Calculated properties

Formula & Space group & Theory & Theoretical band gap [eV] \\
\hline
CuAs$_2$Se & P3m1, No. 156 & DFT (LDA) & 0.0 \\